According to hybrid DFT (HSE06), Tl2CdGeTe4 (space group I-42m) has a net magnetic moment μ of 0.00 μ_B/atom.